Calculated properties

Formula & Space group & Case & Theory & Remark & Result \\
\hline
zinc-blende GaAs & F-43m & As on Ga's site next to a vacancy of Ga, charge -2, spin 1/2, about Cs symmetry, nucleus: Ga with 4 As at 2.45 to 2.46 Å, 6.11 Å from the atom with the most spin, mean of 2 alike & hybrid DFT (HSE06) & - & ∫(ρ↑ − ρ↓) dV over the atom's Voronoi cell 0.008 electrons; N_s↑ − N_s↓ in the atom's PAW sphere 0.003 electrons; l = 1 component of the spin population in the atom's PAW sphere 0.004 electrons \\
cation-codoped polar orthorhombic Hf0.5Zr0.5O2 containing Sc (9.38% of cation sites) and P (9.38% of cation sites) & - & stress-free, single Hf13Zr13Sc3P3O64 special quasirandom structure, collective polarization reversal through the nonpolar tetragonal intermediate & r2SCAN+rVV10 & not checked against measurements; the tetragonal structure is distorted; the reversed state isn't stable & barrier to reach the tetragonal phase 5.8 meV per formula unit \\
clean (-111) surface of HfO2 in the monoclinic phase & - & band of the skeletal bend at Si bonded to two C, N and O (mixed with the skeletal bend at Hf bonded to N and six O; the lower in wavenumber of 2 such; one mode per cell) at the reacting site after the step SiMe2(NMe2)2 → SiMe2(NMe2)* + NMe2*, 1.3 nm² per periodic cell & DFT (PBEsol) & not checked against measurements; the product may have lower forms; less sure, as it couples to atoms that were held & infrared intensity per cell for polarization perpendicular to the surface 0.2 km/mol \\
a-InGaO (In:Ga = 2:1) & - & O atom (bonded to 3 In; 2.72 Å from the defect) at interstitial H (charge +1; as a hydroxyl; nearest metals Ga at 2.4 Å, In at 2.6 Å, Ga at 2.7 Å, In at 2.7 Å and Ga at 2.8 Å) & HSE06 on r2SCAN geometries & such values missed their lab check; a learned potential made the glass & ¹⁷O C_Q 2.62 MHz \\